With HSE06 on r2SCAN geometries, we obtain for an O atom (bonded to 2 In, 1 Ga and 1 Zn; 2.76 Å from the defect) at interstitial H (charge -1; as H on metal; nearest metals In at 1.8 Å, Ga at 2.7 Å, Zn at 2.9 Å, Ga at 2.9 Å and In at 2.9 Å) in amorphous InGaZnO4 (cooled at 3 K/ps) (remark: such values missed their lab check; a learned potential made the glass; usually not the lowest form at this charge; includes a lasting rearrangement of the glass) a ¹⁷O C_Q of -2.57 MHz.

With transition-state theory on rev-vdW-DF2//r2SCAN+rVV10, we obtain for the reaction [C11H19O2]* + MoO2Cl2 → Cl* + [C11H19O2]MoO2Cl at a full inhibitor layer of 2,2,6,6-tetramethyl-3,5-heptanedione (enol) (bound by Hthd + NH2* → C11H19O2* + NH3; 1.7 per nm²) on amorphous Si3N4 with 4.3 NH2 and 4.3 NH per nm² (1.16 nm² cell, gas at 10 Pa) (remark: not checked against measurements; from a constrained structure, not a true saddle; its edge-sharing tetrahedra may be unusually reactive; one patch of a glass that a learned potential made; the final products' energy is unknown; the slab has a lower form; with estimated vibrations) a log10(net TOF / s⁻¹) at 250 °C, without competing reactions of -30.5, a log10(net TOF / s⁻¹) at 400 °C, without competing reactions of -23.8 and a log10(net TOF / s⁻¹) at 550 °C, without competing reactions of -19.4.

Calculations on a surface Si atom (bonded to 4 Si, and to Hf of the adsorbate; 1.6 Å below the adsorbate-free surface's top heavy atom) beside reacted HfCl4 (split into Cl2Hf (on Si) and 2 × Cl (on Si)) on bare Si(100), with buckled dimers (p(2×2)) (coverage 0.85 per nm²) with r2SCAN+rVV10 (remark: other products may be lower) yield a shortest Si–Si bond length of 2.32 Å, a Si-Si bond length (max) of 2.43 Å and a substrate–adsorbate bond distance d(Si–Hf) of 2.97 Å.

Calculations on Mo(CO)6 adsorbed on hydroxylated rutile SnO2(110), with 4.7 terminal OH and 4.7 bridging OH per nm² (coverage 0.78 per nm², intact) with RPBE-D3//r2SCAN+rVV10 (remark: not checked against measurements; depends on the slab's thickness) yield an adsorption energy, negative when adsorption is favourable of -0.39 eV.